DFT results

| crystal | space group | functional | result |
|---|---|---|---|
| AuGa₂Te₄ | P4̄2m | r2SCAN+rVV10 | nearest-neighbour Ga–Te distance 2.63 Å; nearest-neighbour Au–Te distance 2.71 Å |
| RbBi₃O₄Br₂ | Amm2 | r2SCAN meta-GGA | nearest-neighbour Bi–O distance 2.19 Å; nearest-neighbour Rb–O distance 2.83 Å; nearest-neighbour Rb–Br distance 3.36 Å; nearest-neighbour Bi–Br distance 3.40 Å |
| Y₂TiNi₄Ge₃ | P4̄m2 | r2SCAN meta-GGA | main component Vzz of the EFG tensor at Y -3.94 ×10²¹ V/m²; asymmetry parameter of the electric field gradient at Y 0.49; main component Vzz of the EFG tensor at Ti 0.98 ×10²¹ V/m²; asymmetry parameter of the electric field gradient at Ti 0.00; magnitude of CQ(Ti) 5.83 MHz; Ti NQR frequency ν_NQR (highest line) 1.25 MHz |
| VMnGaC | P3̄m1 | r2SCAN meta-GGA | single-crystal elastic constant C11 318 GPa; single-crystal elastic constant C12 78.6 GPa; single-crystal elastic constant C13 116 GPa; single-crystal elastic constant C33 318 GPa; single-crystal elastic constant C44 122 GPa; single-crystal elastic constant C14 -2.9 GPa |